Calculated properties

Compound	Case	Functional	Remark	Shortest H···O hydrogen-bond distance (surface O-H donor) [Å]	Largest change in Si-O bond length on adsorption [Å]	Largest change in Si-C bond length on adsorption [Å]	Largest change in C-O bond length on adsorption [Å]
SiPh(OMe)3 adsorbed on amorphous SiO2 with 4.1 OH per nm²	molecular adsorbate, areal density 0.69 nm⁻²	r²SCAN+rVV10	one small patch, and a learned potential made the glass; the surface is metastable, as it has a lower form	1.67	0.022	-0.019	0.019